First-principles data

| compound | space group | theory | atomic volume [Å^3/atom] |
|---|---|---|---|
| Ca2Al2In | Immm, no. 71 | PET-MAD-S 1.6 (machine-learned potential) | 26 |
| TiGaTa2C4 | P2/m, no. 10 | HSE | 11 |